Computed values

Within DFT-r2SCAN, a sulfur dopant on an aluminum site (S_Al) in amorphous Al0.25Hf0.125O0.625 (mean value for the sites sampled) (remark: the same calculation in HSE06 failed its lab check; a learned potential made the glass) is found to have a (2+/3+) defect level above the top of the valence band of 2.61 eV, a (+/2+) defect level above the top of the valence band of 0.13 eV, a (0/+) defect level above the top of the valence band of 2.75 eV and a (+/3+) defect level above the top of the valence band of 1.37 eV.